Within HSE06 ΔSCF on r2SCAN+rVV10 geometries, an N atom (bonded to 2 C and Sn, and to In of the surface) of intact adsorbed Sn(NMe2)4 on bare amorphous InGaZnO4 (coverage 0.86 per nm²) (remark: its lab check passed, but had no case like this; one small patch, and a learned potential made the glass) is found to have a core-level N 1s binding energy (from the vacuum level of the adsorbate-free surface, calibrated to one measured line) of 404.14 eV.